Computed values

Compound & Space group & Method & Mean interband ε2 from 800 to 2500 nm \\
\hline
ZrZnIn & C2/m & r²SCAN & 27 \\